DFT results

HSE06@PBE gives Cs2NaI3 (space group #164) a computed band gap of 4.59 eV.
DFT (LDA) predicts that GeAs2S2Te2 (space group #8) (pressurized to 4 GPa) has a computed band gap of 0.00 eV.
EAM (force field) gives FePt2Ni (space group P4/mmm) (remark: not the ground state) a Voigt–Reuss–Hill shear modulus of 54.78 GPa, a VRH Young's modulus of 151.3 GPa, a single-crystal elastic constant C11 of 272.7 GPa, a single-crystal elastic constant C12 of 185.1 GPa, a single-crystal elastic constant C13 of 195.2 GPa and a single-crystal elastic constant C33 of 222.4 GPa.
DFT-PBE predicts that Ga3Sb2PAs4 (space group R3m) has a mean atomic volume of 27.7 Å³ per atom.